Calculated properties

LAK on r2SCAN geometries gives an O atom (bonded to 1 Ga and 3 Zn at 1.86 to 2.11 Å) in amorphous GaZnO_x (Ga/Zn = 2/1) (no defects, quench #5) (remark: such values missed their lab check; a learned potential made the glass) a ¹⁷O quadrupolar coupling constant C_Q of -2.11 MHz.
LAK on r2SCAN geometries predicts that an O atom (bonded to 4 In; 3.87 Å from the defect) at interstitial H (charge -1; as a hydroxyl; nearest metals In at 2.5 Å, In at 2.7 Å, In at 2.8 Å, In at 2.9 Å and In at 2.9 Å) in glassy In2O3 (remark: such values missed their lab check; a learned potential made the glass; it may ionize in a larger cell; metals trap two of the electrons, and in HSE06 such forms are almost never as stable as charge +1; includes a lasting rearrangement of the glass) has a ¹⁷O quadrupolar coupling constant C_Q of -1.60 MHz.
r2SCAN predicts that an O atom (bonded to 1 Ga and 3 Zn; 3.26 Å from the defect) at interstitial H (charge +1; as a hydroxyl; nearest metals Ga at 2.4 Å, Zn at 2.4 Å, Ga at 3.0 Å, Zn at 3.1 Å and Zn at 3.5 Å) in amorphous GaZnO_x (Ga/Zn = 1/1) (remark: such values missed their lab check; a learned potential made the glass; the sign means little, as η is near 1) has a ¹⁷O quadrupolar coupling constant C_Q of -2.65 MHz and a quadrupolar asymmetry parameter ηQ of 0.99.
HSE06 on r2SCAN geometries gives an O atom (bonded to 1 In, 1 Ga and 2 Zn; 3.15 Å from the defect) at an O vacancy (charge 0; the missing O was bonded to 2 In and 2 Zn; nearest metals In at 1.3 Å, Zn at 2.1 Å, In at 2.4 Å, Zn at 3.1 Å and Zn at 3.1 Å) in amorphous In-Ga-Zn-O (In:Ga:Zn = 2:1:3) (remark: such values missed their lab check; a learned potential made the glass) a ¹⁷O quadrupolar coupling constant C_Q of 2.61 MHz.
HSE06 on r2SCAN geometries gives an O atom (bonded to 1 In and 2 Ga; 2.49 Å from the defect) at an O vacancy with one H 2.1 Å away (charge -1; as H on metal; the missing O was bonded to 1 In and 2 Ga; the metals nearest to the vacant site are Ga at 1.4 Å, In at 1.7 Å, Ga at 2.5 Å, Ga at 3.4 Å and Ga at 3.4 Å) in amorphous InGaO_x (In/Ga = 1/1) (remark: such values missed their lab check; a learned potential made the glass; the structure isn't a minimum in HSE06; metals trap two of the electrons, and in HSE06 such forms are almost never as stable as charge +1) a ¹⁷O quadrupolar coupling constant C_Q of 6.11 MHz.
HSE06 on r2SCAN geometries predicts that an O atom (bonded to 3 Ga; 2.89 Å from the defect) at an O vacancy (charge +2; the missing O was bonded to 3 Ga; nearest metals Ga at 2.4 Å, Ga at 2.8 Å, Ga at 2.9 Å, Ga at 3.2 Å and Ga at 3.3 Å) in amorphous In-Ga-Zn-O (In:Ga:Zn = 1:4:1) (remark: such values missed their lab check; a learned potential made the glass; includes a lasting rearrangement of the glass) has a ¹⁷O quadrupolar coupling constant C_Q of 5.12 MHz.
HSE06 on r2SCAN geometries gives an O atom (bonded to 2 In and 1 Zn; to 2 In and 2 Zn without the defect; 1.51 Å from the defect) at interstitial H (charge -1; as a hydroxyl; nearest metals Zn at 2.2 Å, Zn at 2.4 Å, In at 2.5 Å, Zn at 2.7 Å and In at 2.7 Å) in amorphous In-Ga-Zn-O (In:Ga:Zn = 5:1:6) (remark: such values missed their lab check; a learned potential made the glass; it may ionize in a larger cell; metals trap two of the electrons, and in HSE06 such forms are almost never as stable as charge +1) a ¹⁷O quadrupolar coupling constant C_Q of 3.04 MHz.
r2SCAN with semicore states gives an O atom (bonded to 4 In at 2.17 to 2.23 Å) in amorphous In-Ga-Zn-O (In:Ga:Zn = 3:2:1) (no defects, quench #8) (remark: such values missed their lab check; a learned potential made the glass) a ¹⁷O quadrupolar coupling constant C_Q of -2.13 MHz.
LAK on r2SCAN geometries gives an O atom (bonded to 1 In, 1 Ga and 1 Zn; 2.05 Å from the defect) at interstitial H (charge +1; as a hydroxyl; nearest metals Ga at 2.5 Å, Zn at 2.5 Å, Zn at 2.6 Å, In at 2.8 Å and Ga at 3.0 Å) in amorphous In-Ga-Zn-O (In:Ga:Zn = 1:2:1) (remark: such values missed their lab check; a learned potential made the glass; the sign means little, as η is near 1) a ¹⁷O quadrupolar coupling constant C_Q of 4.60 MHz.
LAK on r2SCAN geometries predicts that an O atom (bonded to 3 Ga at 1.81 to 2.25 Å) in glassy Ga2O3 (no defects, quench #8) (remark: such values missed their lab check; a learned potential made the glass) has a ¹⁷O quadrupolar coupling constant C_Q of 5.24 MHz.
HSE06 on r2SCAN geometries predicts that an O atom (bonded to 2 In, 1 Ga and 1 Zn; 3.67 Å from the defect) at an O vacancy (charge 0; the missing O was bonded to 2 In, 1 Ga and 1 Zn; nearest metals In at 1.7 Å, Ga at 1.8 Å, In at 2.7 Å, Zn at 2.7 Å and Ga at 3.6 Å) in amorphous In-Ga-Zn oxide (In:Ga:Zn = 3:1:2) (remark: such values missed their lab check; a learned potential made the glass) has a ¹⁷O quadrupolar coupling constant C_Q of 4.28 MHz.
r2SCAN predicts that an O atom (bonded to 4 In; 3.98 Å from the defect) at an O vacancy holding one H (charge +1; as H on metal; the missing O was bonded to 3 In and 1 Ga; nearest metals In at 2.2 Å, In at 2.2 Å, In at 2.2 Å, Ga at 2.3 Å and Ga at 4.0 Å) in amorphous InGaO_x (In/Ga = 2/1) (remark: such values missed their lab check; a learned potential made the glass) has a ¹⁷O quadrupolar coupling constant C_Q of 1.57 MHz and a quadrupolar asymmetry parameter ηQ of 0.84.
HSE06 on r2SCAN geometries predicts that an O atom (bonded to 2 Ga and 2 Zn; to 2 Ga and 1 Zn without the defect; 2.26 Å from the defect) at an O vacancy with one H 3.0 Å away (charge -1; as H on metal; the missing O was bonded to 2 Ga and 1 Zn; the metals nearest to the vacant site are Zn at 1.8 Å, In at 2.0 Å, In at 2.5 Å, Ga at 3.3 Å and Ga at 3.5 Å) in amorphous In-Ga-Zn oxide (In:Ga:Zn = 2:3:1) (remark: such values missed their lab check; a learned potential made the glass; metals trap two of the electrons, and in HSE06 such forms are almost never as stable as charge +1; includes a lasting rearrangement of the glass) has a ¹⁷O quadrupolar coupling constant C_Q of -1.32 MHz.
LAK on r2SCAN geometries gives an O atom (bonded to 2 Ga and 1 Zn; 3.23 Å from the defect) at interstitial H (charge -1; as H on metal; nearest metals Ga at 1.5 Å, Ga at 2.7 Å, Ga at 2.8 Å, Ga at 3.2 Å and Zn at 3.4 Å) in amorphous Ga-Zn oxide (Ga:Zn = 5:1) (remark: such values missed their lab check; a learned potential made the glass; usually not the lowest form at this charge) a ¹⁷O quadrupolar coupling constant C_Q of 5.44 MHz.
LAK on r2SCAN geometries gives an O atom (bonded to 3 Ga at 1.87 to 1.98 Å) in amorphous InGaO_x (In/Ga = 1/5) (no defects, quench #5) (remark: such values missed their lab check; a learned potential made the glass) a ¹⁷O quadrupolar coupling constant C_Q of 6.28 MHz.
LAK on r2SCAN geometries gives an O atom (of a hydroxyl; neighbours Zn at 1.96 Å (which has 4 O), Zn at 2.06 Å (4 O), In at 2.24 Å (5 O); H at 0.979 Å; 0.98 Å from the defect) at interstitial H (charge -1; as a hydroxyl; nearest metals Zn at 2.2 Å, In at 2.3 Å, In at 2.4 Å, In at 2.6 Å and Zn at 2.7 Å) in amorphous InZnO_x (In/Zn = 2/1) (remark: such values missed their lab check; a learned potential made the glass; it may ionize in a larger cell; metals trap two of the electrons, and in HSE06 such forms are almost never as stable as charge +1; includes a lasting rearrangement of the glass; the sign means little, as η is near 1) a ¹⁷O quadrupolar coupling constant C_Q of 5.81 MHz and a quadrupolar asymmetry parameter ηQ of 0.96.
HSE06 on r2SCAN geometries gives an O atom (bonded to 1 In and 3 Zn; 3.92 Å from the defect) at an O vacancy holding two H (charge +2; as one H on metal and a hydroxyl; the missing O was bonded to 3 In and 1 Zn; nearest metals Zn at 1.8 Å, In at 2.2 Å, In at 2.3 Å, In at 2.8 Å and In at 3.0 Å) in amorphous InZnO_x (In/Zn = 1/1) (remark: such values missed their lab check; a learned potential made the glass) a ¹⁷O quadrupolar coupling constant C_Q of -3.03 MHz.
LAK on r2SCAN geometries gives an O atom (bonded to 4 Zn; 2.97 Å from the defect) at an O vacancy (charge +2; the missing O was bonded to 1 Ga and 2 Zn; nearest metals Ga at 1.8 Å, Zn at 2.1 Å, Zn at 2.5 Å, Zn at 3.2 Å and Zn at 3.6 Å) in amorphous GaZnO_x (Ga/Zn = 1/5) (remark: such values missed their lab check; a learned potential made the glass) a ¹⁷O quadrupolar coupling constant C_Q of 3.44 MHz.
r2SCAN with semicore states predicts that an O atom (bonded to 1 In and 3 Zn at 1.97 to 2.15 Å) in amorphous InZnO_x (In/Zn = 1/2) (no defects, quench #5) (remark: such values missed their lab check; a learned potential made the glass) has a ¹⁷O quadrupolar coupling constant C_Q of 2.04 MHz.
LAK on r2SCAN geometries predicts that an O atom (bonded to 3 In and 1 Ga at 1.84 to 2.49 Å) in amorphous In-Ga-Zn-O (In:Ga:Zn = 3:1:1) (no defects, quench #5) (remark: such values missed their lab check; a learned potential made the glass; the sign means little, as η is near 1) has a ¹⁷O quadrupolar coupling constant C_Q of 3.36 MHz.
HSE06 on r2SCAN geometries predicts that an O atom (of a hydroxyl; neighbours Ga at 1.84 Å (which has 4 O), Ga at 1.88 Å (4 O); H at 0.996 Å; 1.0 Å from the defect) at interstitial H (charge -1; as a hydroxyl; nearest metals Ga at 2.4 Å, Ga at 2.5 Å, Zn at 2.8 Å, Ga at 2.8 Å and Zn at 3.3 Å) in amorphous Ga-Zn oxide (Ga:Zn = 1:2) (remark: such values missed their lab check; a learned potential made the glass; it may ionize in a larger cell; metals trap two of the electrons, and in HSE06 such forms are almost never as stable as charge +1; includes a lasting rearrangement of the glass) has a ¹⁷O quadrupolar coupling constant C_Q of 7.21 MHz and a quadrupolar asymmetry parameter ηQ of 0.49.
LAK on r2SCAN geometries predicts that an O atom (bonded to 2 In and 1 Ga at 1.85 to 2.24 Å) in amorphous InGaO_x (In/Ga = 3/1) (no defects, quench #5) (remark: such values missed their lab check; a learned potential made the glass) has a ¹⁷O quadrupolar coupling constant C_Q of 4.62 MHz.
r2SCAN predicts that an O atom (neighbours Zn at 1.97 Å (which has 4 O), In at 2.04 Å (4 O), In at 2.10 Å (6 O); 2.36 Å from the defect) at interstitial H (charge -1; as H on metal; nearest metals Zn at 1.6 Å, Zn at 1.7 Å, Zn at 2.0 Å, Zn at 2.6 Å and Zn at 3.4 Å) in amorphous InZnO_x (In/Zn = 1/3) (remark: such values missed their lab check; a learned potential made the glass; usually not the lowest form at this charge) has a ¹⁷O quadrupolar coupling constant C_Q of 4.87 MHz and a quadrupolar asymmetry parameter ηQ of 0.34.
r2SCAN predicts that an O atom (bonded to 1 Ga and 2 Zn; 2.78 Å from the defect) at an O vacancy (charge +2; the missing O was bonded to 1 Ga and 2 Zn; nearest metals Zn at 2.2 Å, Ga at 2.7 Å, Zn at 2.8 Å, Zn at 3.0 Å and Ga at 3.5 Å) in a-InGaZnO4 (cooling rate 3 K/ps) (remark: such values missed their lab check; a learned potential made the glass; includes a lasting rearrangement of the glass) has a ¹⁷O quadrupolar coupling constant C_Q of 4.43 MHz and a quadrupolar asymmetry parameter ηQ of 0.69.